Calculated properties

rhombohedral perovskite LaNiO$_{3}$ was studied in HSE06 hybrid DFT (remark: doubtful: it includes the strain energy of another functional's geometry), where its ΔH$_{f}$ equals -2.41 eV atom⁻¹.